Simulation summary

Task: estimate the ωB97X-D3(BJ) result for gaseous NiCp(allyl) (name: (allyl)(cyclopentadienyl)nickel).
Answer: stockholder (Hirshfeld) charge on Ni 0.10 e, sum of Hirshfeld atomic charges over the C5H5 ligand -0.08 e and Hirshfeld partial charge on the allyl moiety -0.02 e

Q: What does RPBE//rev-vdW-DF2 give for the elementary step CCHCCHCHO* + * → CCHCCHCO* + H* on Ru(0001)?
A: The ETS − EIS, with the adsorbed reactant as initial state is 0.24 eV.

Q: What does optB88-vdW//rev-vdW-DF2 give for CH3CHCH2(ads) → CH3CHCH(ads) + H(ads) on Si-terminated tetragonal MoSi2(112) (remark: not checked against measurements)?
A: The reaction energy with each species adsorbed separately is 0.00 eV.

Q: What does ωB97M-V//ωB97X-D3(BJ) give for the gas-phase dissociation SiH2(OtBu)⁻ → SiH2 + OtBu⁻ (remark: not checked against measurements)?
A: The ΔE of dissociation at 0 K is 3.17 eV.

Q: What does r²SCAN+rVV10//rev-vdW-DF2 give for Ti(N(CH3)2)2(NH3)Cp adsorbed on N/Ti-terminated TiN(100) (remark: the same calculation in rev-vdW-DF2 missed its lab check)?
A: The energy of formation from Ti(s), CH4(g), NH3(g) and H2(g) is 6.61 eV.

Task: estimate the transition-state theory on r²SCAN+rVV10 result for the reaction N-H* + RuCp2 → N-Ru(C5H5)* + CpH (RuCp2 = bis(cyclopentadienyl)ruthenium) at a full inhibitor layer of acetylacetone (enol) (bound by Hacac + NH2* → C5H7O2* + NH3; 3.4 per nm²) on amorphous Si3N4 with 4.3 NH2 and 4.3 NH per nm² (1.16 nm² cell, gas at 10 Pa) (remark: not checked against measurements; from a constrained structure, not a true saddle; its edge-sharing tetrahedra may be unusually reactive; one patch of a glass that a learned potential made; the slab has a lower form; with estimated vibrations).
Answer: Arrhenius activation energy for reaction from the adsorbed state (250 °C) 6.13 eV, base-10 logarithm of the Arrhenius A factor for reaction from the adsorbed precursor state in s⁻¹ at 250 °C 11.8, log10 of the surface reaction rate constant relative to the adsorbed state, k in s⁻¹, T = 250 °C -47.2 and log10 of the fraction of impinging molecules that react at 250 °C -58.5

Task: estimate the optB86b-vdW result for an antiparallel bilayer of HfSe2 on GaSe midway between AbbA BaC and AbbA CbA stacking (sites lettered from the bottom, anions in capitals, strained to a common lattice) (remark: not checked against measurements; sensitive to the choice of valence shells).
Answer: energy with respect to the AbbA BaC stacking configuration 6.10 meV per unit cell and vdW gap d_vdW (atomic plane to atomic plane) 3.249 Å

Task: estimate the HSE result for an O vacancy near the interface of SiO2 on Si(001) (model 2) (0.2 Å into the amorphous SiO2 from interface 1, at a site bonded to 2 Si) (remark: one site in one model; one charge is only metastable; not converged with the cell's size; this method missed its lab check).
Answer: (+2/0) charge transition level above the VBM of amorphous SiO2 2.64 eV and E_CBM(a-SiO2) − ε(+2/0) 4.83 eV

Task: estimate the r²SCAN+rVV10 result for GeH4 adsorbed on bare Ge(100), with buckled dimers (p(2×2)) (1.28 nm² cell).
Answer: μ_cell(after adsorption) − μ_cell(before adsorption), positive for the positive end outward 0.23 e Å, shift in the adsorption energy due to zero-point vibrations 0.02 eV and entropy change on adsorption (harmonic approximation, 250 °C, 1 bar) -121 J/(mol K)

Task: estimate the r²SCAN+rVV10 result for host In-O bond close to the interface of an amorphous HfO2 film on amorphous In2O3 (0.5 Å into the amorphous In2O3 from interface 1, total charge 0, reaction: among the atoms of In-O + H2, a step that breaks In-O, In-O, In-O, In-O, In-O, In-O and H-H and forms In-O, In-O, In-O, In-H, In-H, In-O, In-O, In-O and O-H) (remark: one path at one site in one model; a more direct path may be much lower; not checked against measurements).
Answer: forward barrier height 0.84 eV and reverse activation energy 1.50 eV

Q: What does r²SCAN-D4//ωB97X-D3(BJ) give for the gas-phase ligand exchange NbH3Cp2 + SiH3N(CH3)2 → NbH2(N(CH3)2)Cp2 + SiH4 (remark: not checked against measurements)?
A: The enthalpy of activation at 298 K (singlet pathway, from separated reactants) is 144.3 kJ mol⁻¹.

Task: estimate the rev-vdW-DF2 result for the reaction Mo(CH2CHCH2)Cp(CO)2* → Mo(CH2CHCH2)Cp(CO)* + CO* on Mo(110) precovered with 1.7 CH2CHCH2 per nm² (surface cell area 1.75 nm²) (remark: this method missed its lab check on clean surfaces' barriers; an adsorbed state may be short-lived).
Answer: ETS − EIS, with the adsorbed reactant as initial state 0.13 eV

Q: What does ωB97M-V//ωB97X-D3(BJ) give for elimination of a neutral I atom from the gas-phase SnOI2⁺ cation, with rearrangement of the resulting SnOI⁺ (remark: not checked against measurements)?
A: The ΔE of dissociation at 0 K is 0.24 eV.

Q: What does PBEsol+SOC + Landauer transport give for C at the Σ9 symmetric tilt GB in fcc Ir with boundary plane (221) and tilt axis [1-10] (interstitial solute, N/A = 4.51 nm⁻²) (remark: the same calculation in r2SCAN missed its lab check on pure metals' clean boundaries; may not be converged)?
A: The change in specific resistance relative to the clean grain boundary is 0.106 fΩ m², the resistance–area product (RA) is 0.778 fΩ m², the mean electron reflection probability is 59.3 % and the ballistic Landauer conductance per unit area is 0.7625 ×10¹⁵ S/m².

Task: estimate the ωB97X-D3(BJ) result for MoCl5 + SiCl2 → Mo(SiCl3)Cl4 (insertion, gas phase).
Answer: R_Mo–Cl (reacting bond in reactant 1) 2.28 Å, Mayer bond order in reactant 1 of the Mo–Cl bond involved in the reaction 1.13 and Hirshfeld stockholder charge of the first reactant's molybdenum atom 0.65 e

Q: What does HISS + transition-state theory with a kT/h prefactor give for a Si dangling bond (backed by two O and one Ge) near the interface of SiO2 on Ge(001) (1.1 Å into the amorphous SiO2 from interface 2, total charge 0, reaction: Si• + HF → Si-F + H) (remark: one path at one site in one model; the released atom ends up bonded, not free; not checked against measurements)?
A: The common logarithm of the forward rate coefficient in s⁻¹, with zero-point correction, at 125 °C is 10.0 and the common logarithm of the forward rate coefficient in s⁻¹, with zero-point correction, at 400 °C is 11.4.

Q: What does r²SCAN+rVV10 give for a neighbouring pair of Se vacancies, one in the top and one in the bottom Se sublayer, in free-standing monolayer 1T-ZrSe2 (remark: a shallow level, mostly set by the cell's size; depends on the cell's size; the same atoms are lower as another defect; such values missed their lab check)?
A: The charge-state transition level (1+/0) referenced to the VBM is 0.69 eV, the charge-state transition level (1+/0) under the CBM is 0.15 eV and the absolute (+1/0) transition level (vacuum level = 0) is -5.30 eV.

Task: estimate the scalar-relativistic r²SCAN result for an isolated La⁰–Hg⁰ atom pair (lowest-energy electronic solution found).
Answer: highest occupied molecular orbital energy at a separation of 0.9 Å -2.81 eV, highest occupied molecular orbital energy at a separation of 1 Å -2.58 eV, highest occupied molecular orbital energy at a separation of 1.1 Å -2.50 eV, highest occupied molecular orbital energy at a separation of 1.2 Å -2.70 eV, highest occupied molecular orbital energy at a separation of 1.3 Å -2.78 eV and highest occupied molecular orbital energy at a separation of 1.4 Å -2.77 eV

Task: estimate the r²SCAN result for hafnium dioxide (space group P2_1/c) (shear along [010] on (101) with the remaining stresses relaxed, baddeleyite cell with a < b < c and β = 100°).
Answer: lowest Christoffel eigenvalue ρv² over all propagation directions at 15.8% shear strain 20.8 GPa

Q: What does r²SCAN+rVV10 give for an adatom of H on free-standing pentagonal monolayer PdSe2 (remark: such values missed their lab check)?
A: The charge-state transition level (1+/0) referenced to the VBM is 0.28 eV, the charge-state transition level (1+/0) under the CBM is 1.33 eV, the absolute (+1/0) transition level (vacuum level = 0) is -5.34 eV, the charge-state transition level (0/1-) referenced to the VBM is 1.04 eV, the charge-state transition level (0/1-) under the CBM is 0.57 eV and the absolute (0/-1) transition level (vacuum level = 0) is -4.57 eV.

Task: estimate the rev-vdW-DF2 result for freestanding 2H-WTe2 monolayer with one W vacancy (remark: not checked against measurements).
Answer: E^f[D^0] with bcc W as the W reservoir 3.23 eV

Q: What does r²SCAN give for an O atom (bonded to 4 In; to 3 In without the defect; 3.77 Å from the defect) at interstitial H (charge -1; as a hydroxyl; nearest metals In at 2.5 Å, In at 2.6 Å, In at 2.6 Å, In at 2.7 Å and In at 3.0 Å) in non-crystalline In-Zn oxide of metal composition In:Zn = 5:1 (remark: such values missed their lab check; a learned potential made the glass; it may ionize in a larger cell; metals trap two of the electrons, and in HSE06 such forms are almost never as stable as charge +1; includes a lasting rearrangement of the glass)?
A: The ¹⁷O quadrupolar coupling constant C_Q is 1.25 MHz and the quadrupolar asymmetry parameter ηQ is 0.81.

Task: estimate the ωB97M-V//r²SCAN+rVV10 with a CCSD(T) cluster correction result for the reaction Cl* + H* → HCl(g) (recombinative desorption) with one atom from each of two neighbouring top atoms that aren't dimerised (SiH-Cl and SiH-H) on Si(001)-2×1, otherwise covered with H, at +3.0% in-plane strain (2.51 nm² surface cell) (remark: r2SCAN+rVV10 missed its lab check on barriers; a lower path may exist).
Answer: ΔE‡ 2.43 eV and energy barrier of the reverse surface reaction, from adsorbed products 1.56 eV

Task: estimate the ωB97M-V//ωB97X-D3(BJ) result for the capture of a free electron by vapor-phase Mo(C6H6)2 with dissociation to Mo(C6H6)⁻ + C6H6 (remark: not checked against measurements).
Answer: Eth (thermochemical, 0 K) 2.98 eV